r²SCAN+rVV10 run on Ge2Sb2Se2S3 (Cm, monoclinic) (remark: doubtful: it includes the strain energy of another functional's geometry) finished: excess enthalpy over a mechanical mixture of Cm Ge2Sb2Se5 and Cm Ge2Sb2S5 = 4.394 meV atom⁻¹